Calculated properties

| Crystal | Space group | Theory | Remark | Relative energy E_rel (reference: Pc structure) [meV/atom] |
|---|---|---|---|---|
| ordered Hf0.5Zr0.5O2 | No. 14 | WC | doubtful: it includes the strain energy of another functional's geometry | 49.06 |